skutterudite IrAs₃ | r2SCAN+rVV10 | net moment: 0.00 μB/atom
CuNiF₇ in C2/c, no. 15 | r2SCAN meta-GGA | net moment: 0.00 μB/atom
K₃Na₂SiP₃ in P2₁/c, no. 14 | r2SCAN meta-GGA | net moment: 0.00 μB/atom
Ti₂WMo₂Mn₆In in Immm, no. 71 | r2SCAN meta-GGA | net moment: 0.95 μB/atom
Fe₂GeO₅ in Pmc2₁, no. 26 | HSE06 hybrid DFT | net moment: 0.00 μB/atom
Mg₃O₂ in P4/nmm, no. 129 | r2SCAN meta-GGA | net moment: 0.00 μB/atom
Mg₂WSe₅ in P1, no. 1 | r2SCAN+rVV10 | net moment: 0.00 μB/atom
Y₂RuO₆ in P2/c, no. 13 | r2SCAN meta-GGA | net moment: 0.00 μB/atom